Simulation summary

TiSn₃S₇Te in P3m1; vdW-DF3-opt2; density of states within about 0.4 eV of the Fermi energy: 0.328 states/eV per atom
MgCd₃Se₃Te in Amm2; r²SCAN-L; direction-averaged hole mass m_h (harmonic mean): 0.298 m_e
Sr₂SiO₄ in I4/mmm; rigid-ion Morse (force field); atomic volume: 12 Å^3/atom
Gd₂Co₂B₃C in P1, at p = 3 GPa; r2SCAN; atomic volume: 13 Å^3/atom